Simulation summary

With rev-vdW-DF2, we obtain for monoclinic V₂MoRuCN [No. 5] (remark: doubtful: it includes the strain energy of another functional's geometry) an enthalpy of mixing ΔH_mix from the Imm2 end members Mo₃RuCN and V₃RuCN of -1.262 meV per atom.
With SevenNet-l3i5 (machine-learned potential), we obtain for VMo2RuCN [Imm2] an enthalpy of mixing ΔH_mix from the Imm2 end members Mo₃RuCN and V₃RuCN of 11.90 meV per atom.